Simulation summary

Calculations on the Ti–S complex (Ti(Hf)–S(O)) in monoclinic hafnium(IV) oxide (P2_1/c, monoclinic) (charge -2, spin 1, on the O site with 3 Hf at a mean 2.08 Å, about C1 symmetry, nucleus: Ti with 6 O at 2.16 to 2.31 Å and 1 S at 2.33 Å, part of the defect and with the most spin) with DD-PBE0 on HSE06 geometries yield a spin density integrated over the atom's Voronoi cell of 1.557 electrons.